First-principles data

- amorphous Al2O3 with 7.2 OH per nm², surface Al atom (bonded to 5 O, and to F of the adsorbate; 1.9 Å below the adsorbate-free surface's top heavy atom) beside intact adsorbed XeF2, coverage 0.90 per nm²: r2SCAN on r2SCAN+rVV10 geometries (remark: one small patch, and a learned potential made the glass; the surface is metastable, as it has a lower form; at best metastable, as a reacted form is lower) Bader atomic charge q(Al) in the electronic ground state 2.53 e, Bader charge on Al in the core-hole state, including the charge of the hole 2.98 e